Q: What does PET-OMat-S (machine-learned potential) give for Cd3SSe2TeZn [Cm] (+1% uniaxial strain along [010])?
A: The volume is 28.8 A^3/atom.

Task: estimate the r²SCAN result for Hg4S2SeTe [P-4m2].
Answer: volume 29.1 A^3/atom

Task: estimate the GGA-PBEsol result for the Ti-Nb-Au compound Ti2NbAu [Fm-3m] (remark: doubtful: two programs disagree under PBEsol).
Answer: electron-phonon coupling parameter 0.164

Q: What does GGA-PBEsol give for the Ta-Zn-Bi compound TaZnBi [I4/mmm]?
A: The volume is 20.3 A^3/atom.

Q: What does r2SCAN+rVV10 give for the Ti-Pd-Cu compound Ti2PdCu [P4/mmm] (on the lattice of Sc2PdCu)?
A: The computed VBM–CBM gap is 0.00 eV.

Task: estimate the GGA-PBEsol result for CaN4Si2Zn [I-4].
Answer: G_H 74.28 GPa, Young's modulus E in the Hill approximation 193.1 GPa, C11 313.9 GPa, C12 100.0 GPa and C13 142.9 GPa

Q: What does r²SCAN give for the lithium silver gallium sulfide LiAgGa2S4 [I-4]?
A: The volume is 20.8 A^3/atom.

Task: estimate the r2SCAN+rVV10 result for the scandium indium aluminum oxide ScInAl2O6 [P-3m1].
Answer: volume 10.5 A^3/atom

Task: estimate the GGA-PBEsol result for CrB-type NbB [Cmcm] (+1.5% biaxial strain in the (010) plane).
Answer: N(E) within ~0.2 eV of E_F 0.233 states/eV per atom, mean carrier speed at the Fermi energy 5.847 10⁵ m/s, strain energy per atom 9.782 meV atom⁻¹ and average in-plane normal stress (+ tensile, − compressive) 9.127 GPa

Q: What does GGA-PBEsol give for the cesium zinc thallium chloride CsZnTlCl4 [I4mm]?
A: The average electron effective mass is 0.73 m_e.

Q: What does r²SCAN give for the beryllium cadmium sulfide BeCd2S3 [I-4m2]?
A: The volume is 21.3 A^3/atom.

Q: What does r²SCAN give for LiNO3 [R-3c]?
A: The volume is 9.4 A^3/atom.